First-principles data

At the r²SCAN with HSE06 band edges level, Co on Ti's site in Sr5Ti2N6 (C2/c) (remark: further charges may be stable) shows a (2+/+) defect level above the top of the valence band of 0.46 eV, a (2+/+) defect level below the bottom of the conduction band of 2.13 eV, a (+/0) defect level above the top of the valence band of 0.90 eV, a (+/0) defect level below the bottom of the conduction band of 1.69 eV, a (0/-) defect level above the top of the valence band of 1.55 eV and a (0/-) defect level below the bottom of the conduction band of 1.04 eV.

According to HSE06, an O monovacancy in GaScCu$_2$O$_4$ (#164) (Wyckoff position 2d (1/3, 2/3, 0.42)) (remark: further charges may be stable) has a (2+/+) defect level above the top of the valence band of 0.36 eV, a (2+/+) defect level below the bottom of the conduction band of 2.17 eV, a (+/0) defect level above the top of the valence band of 0.76 eV and a (+/0) defect level below the bottom of the conduction band of 1.76 eV.

According to DD-RSH-CAM, an O monovacancy in cation-ordered rock-salt NbLi$_3$O$_4$ (Wyckoff position 24g (0.12, 0.12, 0.64)) (remark: further charges may be stable) has a (2+/+) defect level above the top of the valence band of 4.52 eV, a (2+/+) defect level below the bottom of the conduction band of 2.85 eV, a (+/0) defect level above the top of the valence band of 5.57 eV and a (+/0) defect level below the bottom of the conduction band of 1.80 eV.

At the r²SCAN with HSE06 band edges level, a Te interstitial in MoTeO$_6$ (#148) (remark: further charges may be stable) shows a (6+/4+) defect level above the top of the valence band of 2.01 eV, a (6+/4+) defect level below the bottom of the conduction band of 0.86 eV, a (4+/2+) defect level above the top of the valence band of 2.71 eV and a (4+/2+) defect level below the bottom of the conduction band of 0.16 eV.

According to DD-RSH-CAM, a H interstitial in 2H-MoSeS has a (+/0) defect level above the top of the valence band of 0.89 eV and a (+/0) defect level below the bottom of the conduction band of 0.44 eV.

According to r²SCAN+rVV10 with HSE06 band edges, N on S's site in As2Se2S (C2/m) has a (0/-) defect level above the top of the valence band of 0.00 eV and a (0/-) defect level below the bottom of the conduction band of 1.11 eV.

At the r2SCAN level, Ti on Hf's site next to a vacancy of O in HfSiO4 (I41/amd) shows a (2+/+) defect level above the top of the valence band of 2.50 eV, a (+/0) defect level above the top of the valence band of 2.40 eV, a (0/-) defect level above the top of the valence band of 3.52 eV and a (-/2-) defect level above the top of the valence band of 4.86 eV.

At the HSE06 level, S on the N site in NbSr$_2$N$_3$ (#15) (site (0.17, 0.34, 0.37), multiplicity 8, Wyckoff letter f) shows a (+/0) defect level above the top of the valence band of 2.39 eV, a (+/0) defect level below the bottom of the conduction band of 0.97 eV, a (0/-) defect level above the top of the valence band of 2.82 eV and a (0/-) defect level below the bottom of the conduction band of 0.54 eV.

According to HSE06, Li on Mg's site in Mg3ZnO4 (Pm-3m) has a (0/-) defect level above the top of the valence band of 0.09 eV and a (0/-) defect level below the bottom of the conduction band of 4.12 eV.

According to HSE06, an O interstitial in Zr$_3$HfO$_8$ (#1) has a (2+/0) defect level above the top of the valence band of 0.95 eV, a (2+/0) defect level below the bottom of the conduction band of 4.61 eV, a (0/2-) defect level above the top of the valence band of 2.31 eV and a (0/2-) defect level below the bottom of the conduction band of 3.25 eV.

At the HSE06 level, Br on the Se site in Bi$_4$P$_6$Se$_{18}$ (#2) (atomic position 2i: 0.17, 0.78, 0.3) shows a (+/-) defect level above the top of the valence band of 1.50 eV and a (+/-) defect level below the bottom of the conduction band of 0.54 eV.

According to r2SCAN, O on P's site next to S on P's site in zinc-blende InP (F-43m) (remark: the host may rearrange around O_P–S_P(0)) has a (2+/0) defect level above the top of the valence band of 0.64 eV.